First-principles data

Within one-shot HSE06 on r2SCAN+rVV10 orbitals and geometries, a free-standing (101) film of 6 cation layers cut from tetragonal (P42/nmc) HfO2 (indexed on a 3.6 × 3.6 × 5.2 Å cell, with 2 H2O taken up on each face, doped with 2 Gd for Hf and 1 O vacancy per 45 Å² cell, dopants in the outermost cation layer at the face with the lower vacuum level before doping) (remark: the same calculation in r2SCAN+rVV10 missed its lab check; includes the doped film's leaving its phase; the doped film is only metastable with the dopants in the middle) is found to have a segregation energy from the film's middle (negative if favorable) of -0.395 eV per Gd.